1. trigonal F6GeNaRb (P3m1): SevenNet-l3i5 (machine-learned potential) ΔH_f -2.74 eV atom⁻¹
2. hexagonal AgAuSb2Sr2 (P-6m2): optB88-vdW (remark: doubtful: it includes the strain energy of another functional's geometry) ΔH_f -0.85 eV atom⁻¹
3. trigonal H8MgP2 (P-3m1): PET-OMat-S (machine-learned potential) (remark: doubtful: it includes the strain energy of another functional's geometry) ΔH_f 0.39 eV atom⁻¹
4. trigonal BaCs2S4Ti (P-3m1): RPBE ΔH_f -1.34 eV atom⁻¹
5. cubic ordered Ca0.5Sr0.5Hf0.5Ti0.5O3 (F-43m): MACE-MPA-0 (machine-learned potential) ΔH_f -3.36 eV atom⁻¹
6. monoclinic Al4As2NP (Cm): PBEsol ΔH_f -0.50 eV atom⁻¹
7. orthorhombic F3N3Pb2Sn2 (Pmmm): r²SCAN ΔH_f -0.69 eV atom⁻¹
8. rhombohedral Fe6LiSi4 (R-3m): PBE ΔH_f -0.37 eV atom⁻¹
9. trigonal Hf3V2 (P3m1): LDA (remark: doubtful: it includes the strain energy of another functional's geometry) ΔH_f 0.30 eV atom⁻¹
10. monoclinic Si4TaZr (C2/m): SevenNet-0 (machine-learned potential) ΔH_f -0.53 eV atom⁻¹
11. trigonal HfSTe (P-3m1): PBE+D3(BJ) ΔH_f -1.09 eV atom⁻¹
12. CoV2 (Fm-3m): SevenNet-0 (machine-learned potential) ΔH_f 0.16 eV atom⁻¹
13. tetragonal BCd2LaRu2 (P4/mmm): PBEsol ΔH_f -0.14 eV atom⁻¹
14. trigonal CN3Ta2V2 (P3m1): MACE-MPA-0 (machine-learned potential) ΔH_f -0.89 eV atom⁻¹
15. orthorhombic Ge2N2O (Cmc21): vdW-DF ΔH_f -0.46 eV atom⁻¹
16. In4Te2SeS (P3m1): PBE+D3 (remark: doubtful: it includes the strain energy of another functional's geometry) ΔH_f -0.43 eV atom⁻¹